Computed values

We ran r2SCAN+U on VOF (P21) and found that its square root of the a-axis mean-square displacement of F at 298 K is 0.090 Å, its RMS atomic displacement (F, b axis, 298 K) is 0.094 Å and its square root of the c-axis mean-square displacement (MSD) of F at 298 K is 0.078 Å.